First-principles data

beta-silicon nitride, Si<sub>i</sub>, charge +1, spin 1/2, about S6 symmetry, nucleus: N with 3 Si at 1.75 to 1.77 Å, 2.52 Å from the atom with the most spin, mean of 6 alike / PBEsol on HSE06 geometries / isotropic ¹⁴N hfcc: 2.43 MHz / axial part b of the ¹⁴N hyperfine interaction (A∥ = a<sub>iso</sub> + 2b): 0.97 MHz / C<sub>Q</sub>(¹⁴N): -1.64 MHz / N↑ − N↓ in the atom's Voronoi cell: 0.024 electrons
wurtzite gallium nitride in P6<sub>3</sub>mc, W<sub>i</sub>, charge +3, spin 1/2, about Cs symmetry, nucleus: N with 3 Ga at 1.96 to 1.98 Å and 1 W at 1.98 Å, 1.98 Å from the atom with the most spin, mean of 2 alike / r2SCAN on HSE06 geometries (remark: in a test radical the isotropic part was over 25% off the all-electron value) / isotropic ¹⁴N hfcc: 0.60 MHz / axial part b of the ¹⁴N hyperfine interaction (A∥ = a<sub>iso</sub> + 2b): 3.13 MHz
wurtzite AlN in P63mc, vacancy of Al next to interstitial H, charge 0, spin 1, about Cs symmetry, nucleus: N with 3 Al at 1.83 to 1.84 Å, 3.35 Å from the atom with the most spin / PBEsol on HSE06 geometries / isotropic ¹⁴N hfcc: 8.99 MHz / axial part b of the ¹⁴N hyperfine interaction (A∥ = a<sub>iso</sub> + 2b): 7.64 MHz / C<sub>Q</sub>(¹⁴N): 2.23 MHz / N↑ − N↓ in the atom's Voronoi cell: 0.339 electrons